DFT results

- monoclinic La6SbAs3Se2 [#12]: r2SCAN+rVV10 occupied Se 4p band center relative to the Fermi level -4.06 eV